1. O-site Cl dopant in amorphous InGaZnO (In/Ga/Zn = 5/1/6): HISS (remark: a learned potential made the glass; not checked against measurements) SD over sites of the energy of incorporation from ½Cl2 into an existing oxygen vacancy (charge 0 before, +1 after, Fermi level at the conduction band edge) 0.58 eV, SD over sites of the energy of incorporation from ½Cl2 into an existing oxygen vacancy (charge +2 before, +1 after, Fermi level at the conduction band edge) 0.40 eV
2. substitutional F on the O site in amorphous In-Zn-O (In:Zn = 1:2): DD-PBE0 (remark: a learned potential made the glass; not checked against measurements; the sites that gave a value needn't be typical) SD over sites of the energy of incorporation from ½F2 into an existing oxygen vacancy (charge 0 before, +1 after, Fermi level at the conduction band edge) 0.42 eV
3. N on O's site in amorphous In-Ga-Zn oxide (In:Ga:Zn = 1:3:2): HISS (remark: a learned potential made the glass; not checked against measurements, and a related check on crystals missed) SD over sites of the energy of incorporation from ½N2 into an existing oxygen vacancy (charge 0 before, -1 after, Fermi level at the conduction band edge) 0.64 eV, SD over sites of the energy of incorporation from ½N2 into an existing oxygen vacancy (charge +2 before, -1 after, Fermi level at the conduction band edge) 0.64 eV
4. single N-for-O substitution in a low-density model of amorphous InGaZnO4 at 4.75 g/cm³: HSE06 hybrid DFT (remark: a learned potential made the glass; not checked against measurements, and a related check on crystals missed; the sites that gave a value needn't be typical) SD over sites of the energy of incorporation from ½N2 into an existing oxygen vacancy (charge +2 before, -1 after, Fermi level at the conduction band edge) 0.59 eV
5. O-site N dopant in amorphous InGaZnO (In/Ga/Zn = 1/4/1): HISS (remark: a learned potential made the glass; not checked against measurements, and a related check on crystals missed) SD over sites of the energy of incorporation from ½N2 into an existing oxygen vacancy (charge 0 before, -1 after, Fermi level at the conduction band edge) 0.61 eV, SD over sites of the energy of incorporation from ½N2 into an existing oxygen vacancy (charge +2 before, -1 after, Fermi level at the conduction band edge) 0.88 eV
6. substitutional Cl on the O site in amorphous In-Ga-O (In:Ga = 2:1): HSE06 hybrid DFT (remark: a learned potential made the glass; not checked against measurements; only 4 of 8 sites gave a value; the sites that gave a value needn't be typical) SD over sites of the energy of incorporation from ½Cl2 into an existing oxygen vacancy (charge 0 before, +1 after, Fermi level at the conduction band edge) 0.64 eV, SD over sites of the energy of incorporation from ½Cl2 into an existing oxygen vacancy (charge +2 before, +1 after, Fermi level at the conduction band edge) 0.22 eV
7. O-site N dopant in amorphous InGaZnO (In/Ga/Zn = 4/1/1): HISS (remark: a learned potential made the glass; not checked against measurements, and a related check on crystals missed; only 7 of 14 sites gave a value; the sites that gave a value needn't be typical) SD over sites of the energy of incorporation from ½N2 into an existing oxygen vacancy (charge 0 before, -1 after, Fermi level at the conduction band edge) 0.57 eV
8. O-site N dopant in amorphous InGaZnO (In/Ga/Zn = 3/1/2): DD-PBE0 (remark: a learned potential made the glass; not checked against measurements, and a related check on crystals missed; the sites that gave a value needn't be typical) SD over sites of the energy of incorporation from ½N2 into an existing oxygen vacancy (charge 0 before, -1 after, Fermi level at the conduction band edge) 0.36 eV, SD over sites of the energy of incorporation from ½N2 into an existing oxygen vacancy (charge +2 before, -1 after, Fermi level at the conduction band edge) 0.99 eV
9. substitutional F on the O site in amorphous In-Zn-O (In:Zn = 1:1): HSE06 hybrid DFT (remark: a learned potential made the glass; not checked against measurements; the sites that gave a value needn't be typical) SD over sites of the energy of incorporation from ½F2 into an existing oxygen vacancy (charge 0 before, +1 after, Fermi level at the conduction band edge) 0.39 eV
10. O-site N dopant in amorphous InGaZnO (In/Ga/Zn = 3/1/1): HSE06 (relaxed in HSE06) (remark: a learned potential made the glass; not checked against measurements, and a related check on crystals missed; the sites that gave a value needn't be typical) SD over sites of the energy of incorporation from ½N2 into an existing oxygen vacancy (charge +2 before, -1 after, Fermi level at the conduction band edge) 1.00 eV
11. substitutional N on the O site in amorphous In-Ga-O (In:Ga = 3:1): r2SCAN meta-GGA (remark: a learned potential made the glass; not checked against measurements, and a related check on crystals missed) SD over sites of the energy of incorporation from ½N2 into an existing oxygen vacancy (charge +2 before, -1 after, Fermi level at the conduction band edge) 0.67 eV
12. O-site N dopant in amorphous InGaZnO (In/Ga/Zn = 2/1/2): DD-PBE0 (remark: a learned potential made the glass; not checked against measurements, and a related check on crystals missed) SD over sites of the energy of incorporation from ½N2 into an existing oxygen vacancy (charge 0 before, -1 after, Fermi level at the conduction band edge) 0.49 eV, SD over sites of the energy of incorporation from ½N2 into an existing oxygen vacancy (charge +2 before, -1 after, Fermi level at the conduction band edge) 0.80 eV
13. N on O's site in amorphous In-Zn oxide (In:Zn = 5:1): r2SCAN meta-GGA (remark: a learned potential made the glass; not checked against measurements, and a related check on crystals missed; the sites that gave a value needn't be typical) SD over sites of the energy of incorporation from ½N2 into an existing oxygen vacancy (charge +2 before, -1 after, Fermi level at the conduction band edge) 0.50 eV, SD over sites of the energy of incorporation from ½N2 into an existing oxygen vacancy (charge 0 before, -1 after, Fermi level at the conduction band edge) 0.68 eV
14. substitutional Cl on the O site in amorphous In-Ga-O (In:Ga = 1:2): HSE06 (relaxed in HSE06) (remark: a learned potential made the glass; not checked against measurements) SD over sites of the energy of incorporation from ½Cl2 into an existing oxygen vacancy (charge 0 before, +1 after, Fermi level at the conduction band edge) 0.90 eV, SD over sites of the energy of incorporation from ½Cl2 into an existing oxygen vacancy (charge +2 before, +1 after, Fermi level at the conduction band edge) 0.78 eV